Simulation summary

- ScAgAu$_{2}$ (Pmmn): DFT-r2SCAN (remark: metallic, and in good metals electrons carry most of the heat) Pugh's ratio B/G 3.33, longitudinal acoustic velocity 3.65 km/s, speed of sound (transverse waves) 1.69 km/s, mean sound velocity v$_{m}$ 1.90 km/s, Debye temperature 216 K, minimum lattice thermal conductivity 0.57 W m-1 K-1
- Cr$_{4}$OF$_{11}$ (P1): r²SCAN+U avg. Bader vol. (Cr) 7.4 Å^3, avg. Bader vol. (O) 13.2 Å^3, avg. Bader vol. (F) 12.8 Å^3
- SrZn$_{13}$ (Fm$\bar{3}$c): DFT-r2SCAN intensity reflection coefficient at 450 nm 71 %, intensity reflection coefficient at 550 nm 69 %, intensity reflection coefficient at 633 nm 69 %, intensity reflection coefficient at 650 nm 69 %
- Cs$_{3}$TlO$_{3}$ (C2/m): r²SCAN+rVV10 hull distance 10 meV atom⁻¹, cohesive energy of the solid 3.17 eV/atom, density ρ 6.15 g/cm³, formation enthalpy with spin-orbit coupling -1.272 eV/atom
- AuSnPSe$_{3}$ (P$\bar{1}$): r²SCAN+rVV10 conduction-band effective mass 0.84 m₀
- Li4AgCl6 (Cc): DFT-r2SCAN Ag 4d electron count per atom (filled states) 9.5, mean energy of the filled silver 4d states measured from the valence band edge -3.09 eV, Cl 3p electron count per atom (filled states) 5.7, mean energy of the filled chlorine 3p states measured from the valence band edge -1.97 eV
- Y6Pt2Zn (Immm): DFT-r2SCAN mean Bader charge on yttrium atoms 1.18 e, mean Bader charge on platinum atoms -2.44 e, mean Bader charge on zinc atoms -2.20 e
- Ba$_{2}$Pd$_{3}$Sn$_{5}$ (Ibam): DFT-r2SCAN plasma frequency ω$_{p}$ 3.35 eV, rms electron group velocity at E$_{F}$ 5.34 ×10⁵ m/s, ρλ 24.8 ×10⁻¹⁶ Ω m², lowest free-carrier plasma energy 3.02 eV, largest principal plasma frequency 3.53 eV, best-axis ρλ 22.6 ×10⁻¹⁶ Ω m²
- KCoO2 (P4/nmm): r²SCAN+U shifted to the HSE06 gap real part of the refractive index at 589 nm with the electric field perpendicular to c 1.95, refractive index along the c axis at 589 nm 2.13
- YCuBC (P4/nmm): DFT-r2SCAN ε$_{2}$ at 3 eV excluding the intraband (Drude) term 10, ε$_{2}$ at 5 eV excluding the intraband (Drude) term 4.5
- TiRhGe (P$\bar{6}$2m): DFT-r2SCAN mean Bader charge on titanium atoms 1.45 e, mean Bader charge on rhodium atoms -0.91 e, mean Bader charge on germanium atoms -0.54 e
- Zr$_{2}$CuAu$_{3}$Al$_{2}$ (P3m1): DFT-r2SCAN intensity reflection coefficient at 450 nm 49 %, intensity reflection coefficient at 550 nm 49 %, intensity reflection coefficient at 633 nm 49 %, intensity reflection coefficient at 650 nm 49 %
- La$_{2}$Cu$_{3}$InSn$_{4}$ (P$\bar{4}$m2): DFT-r2SCAN principal component of the electric field gradient at the lanthanum site 4.94 ×10²¹ V/m², asymmetry parameter of the electric field gradient at La 0.51, La quadrupolar coupling magnitude 24.6 MHz, highest-frequency La NQR line 5.13 MHz, principal component of the electric field gradient at the indium site -6.61 ×10²¹ V/m², asymmetry parameter of the electric field gradient at In 0.00
- Ag$_{5}$Ga$_{4}$Sn (C2/m): DFT-r2SCAN Ag 4d electron count per atom (filled states) 9.8, occupied Ag 4d band center relative to the Fermi level -5.22 eV, Ga 4s electron count per atom (filled states) 1.4, occupied Ga 4s band center relative to the Fermi level -5.88 eV, Ga 4p electron count per atom (filled states) 2.2, occupied Ga 4p band center relative to the Fermi level -3.74 eV
- SrNbO$_{3}$ (Cmcm): DFT-r2SCAN ρλ along the worst axis 237 ×10⁻¹⁶ Ω m²
- Fe$_{7}$RhN$_{2}$ (Fm$\bar{3}$m): DFT-r2SCAN D(E$_{F}$) 0.56 per eV per atom